Computed values

HfAg5 [P4/mmm] was studied in r2SCAN+rVV10, where its volume equals 17.6 Å³ per atom.

Within SG4, Ca1 Cu1 Ga1 Y1 [F$\bar{4}$3m, cubic] is found to have a volume of 21.7 Å³ per atom.

Within r2SCAN meta-GGA, As1 Ga2 In1 N2 [Imm2, orthorhombic] ((001) plane strained biaxially by -0.75%) is found to have a volume of 15.9 Å³ per atom.

Within r2SCAN meta-GGA, Ag2 Ba1 Ca1 Sn2 [C2, monoclinic] is found to have a volume of 27.6 Å³ per atom.